DFT results

SnHfO4 [Pnc2] | GGA-PBE (remark: doubtful: it includes the strain energy of another functional's geometry) | heat of formation -2.61 eV/atom
Fe2Pt3 [R-3m], -0.5% biaxial strain in the (0001) plane | DFT-LDA | unit-cell parameter a 2.700 Å | unit-cell parameter c 31.75 Å | mass density 17.32 g/cm3 | mean nearest-neighbor separation 2.507 Å | distance from platinum to the closest atom in its first coordination shell 2.583 Å | largest Pt–ligand distance in the first coordination shell 2.831 Å